Simulation summary

| Formula | Symmetry | Functional | Result |
|---|---|---|---|
| CdSiAsP | Cc | r2SCAN | square root of the a-axis mean-square displacement of As at 298 K 0.088 Å; b-axis RMS displacement of As at 298 K 0.089 Å; rms displacement of As along c at 298 K 0.101 Å; square root of the a-axis mean-square displacement of P at 298 K 0.088 Å; b-axis RMS displacement of P at 298 K 0.089 Å; rms displacement of P along c at 298 K 0.086 Å |
| PrPS | Pnma, #62 | r2SCAN | square root of the a-axis mean-square displacement of S at 298 K 0.079 Å; b-axis RMS displacement of S at 298 K 0.075 Å; rms displacement of S along c at 298 K 0.085 Å |
| Ba₂In₂O₅ | C2/m, #12 | r2SCAN | square root of the a-axis mean-square displacement of O at 298 K 0.107 Å; b-axis RMS displacement of O at 298 K 0.096 Å; rms displacement of O along c at 298 K 0.112 Å |
| Na2BaSi2O6 | P21 | r2SCAN | square root of the a-axis mean-square displacement of Si at 298 K 0.089 Å; b-axis RMS displacement of Si at 298 K 0.076 Å; rms displacement of Si along c at 298 K 0.082 Å; square root of the a-axis mean-square displacement of O at 298 K 0.116 Å; b-axis RMS displacement of O at 298 K 0.103 Å; rms displacement of O along c at 298 K 0.109 Å |
| Cs₂SnS₃ | C2/m, #12 | r2SCAN+rVV10 | square root of the a-axis mean-square displacement of S at 298 K 0.194 Å; b-axis RMS displacement of S at 298 K 0.182 Å; rms displacement of S along c at 298 K 0.167 Å |
| HfVSi | P4/nmm | r2SCAN | rms displacement of Hf along c at 298 K 0.056 Å; rms thermal displacement of Hf atoms normal to the c axis at 298 K 0.059 Å; rms displacement of V along c at 298 K 0.053 Å; rms thermal displacement of V atoms normal to the c axis at 298 K 0.066 Å; rms displacement of Si along c at 298 K 0.063 Å; rms thermal displacement of Si atoms normal to the c axis at 298 K 0.064 Å |
| C₃H₄CuN₃S | P2₁/c, #14 | r2SCAN+rVV10 | square root of the a-axis mean-square displacement of Cu at 298 K 0.133 Å; b-axis RMS displacement of Cu at 298 K 0.136 Å; rms displacement of Cu along c at 298 K 0.119 Å; square root of the a-axis mean-square displacement of C at 298 K 0.122 Å; b-axis RMS displacement of C at 298 K 0.131 Å; rms displacement of C along c at 298 K 0.116 Å |
| SrZn(SeO₄)₂ | R3̄, #148 | r2SCAN | rms displacement of O along c at 298 K 0.121 Å; rms thermal displacement of O atoms normal to the c axis at 298 K 0.109 Å |
| Ba₂MgO₃ | C2/c, #15 | r2SCAN | square root of the a-axis mean-square displacement of O at 298 K 0.117 Å; b-axis RMS displacement of O at 298 K 0.103 Å; rms displacement of O along c at 298 K 0.099 Å |
| Nb₇B₄C₄ | Immm, #71 | r2SCAN | square root of the a-axis mean-square displacement of Nb at 298 K 0.048 Å; b-axis RMS displacement of Nb at 298 K 0.049 Å; rms displacement of Nb along c at 298 K 0.048 Å; square root of the a-axis mean-square displacement of B at 298 K 0.058 Å; b-axis RMS displacement of B at 298 K 0.060 Å; rms displacement of B along c at 298 K 0.065 Å |
| SrAgO₂ | C2/m, #12 | r2SCAN | square root of the a-axis mean-square displacement of Ag at 298 K 0.087 Å; b-axis RMS displacement of Ag at 298 K 0.092 Å; rms displacement of Ag along c at 298 K 0.115 Å; square root of the a-axis mean-square displacement of Sr at 298 K 0.083 Å; b-axis RMS displacement of Sr at 298 K 0.098 Å; rms displacement of Sr along c at 298 K 0.087 Å |
| LiMnVF6 | P42nm | r2SCAN+U | rms displacement of F along c at 298 K 0.108 Å; rms thermal displacement of F atoms normal to the c axis at 298 K 0.119 Å |
| NaCo(SO₄)F·2H₂O | P2₁/m, #11 | r2SCAN+U | square root of the a-axis mean-square displacement of O at 298 K 0.121 Å; b-axis RMS displacement of O at 298 K 0.140 Å; rms displacement of O along c at 298 K 0.123 Å; square root of the a-axis mean-square displacement of F at 298 K 0.116 Å; b-axis RMS displacement of F at 298 K 0.089 Å; rms displacement of F along c at 298 K 0.129 Å |
| Ag₂MgMnO₄ | P2/m, #10 | r2SCAN+U | square root of the a-axis mean-square displacement of Ag at 298 K 0.097 Å; b-axis RMS displacement of Ag at 298 K 0.095 Å; rms displacement of Ag along c at 298 K 0.073 Å; square root of the a-axis mean-square displacement of Mg at 298 K 0.068 Å; b-axis RMS displacement of Mg at 298 K 0.068 Å; rms displacement of Mg along c at 298 K 0.085 Å |
| Ni₂GaSeS₂ | P1, #1 | r2SCAN | square root of the a-axis mean-square displacement of Se at 298 K 0.091 Å; b-axis RMS displacement of Se at 298 K 0.090 Å; rms displacement of Se along c at 298 K 0.092 Å; square root of the a-axis mean-square displacement of S at 298 K 0.095 Å; b-axis RMS displacement of S at 298 K 0.099 Å; rms displacement of S along c at 298 K 0.102 Å |
| CaMgSnO₄ | Imma, #74 | r2SCAN | square root of the a-axis mean-square displacement of Ca at 298 K 0.081 Å; b-axis RMS displacement of Ca at 298 K 0.082 Å; rms displacement of Ca along c at 298 K 0.080 Å; square root of the a-axis mean-square displacement of Mg at 298 K 0.081 Å; b-axis RMS displacement of Mg at 298 K 0.082 Å; rms displacement of Mg along c at 298 K 0.082 Å |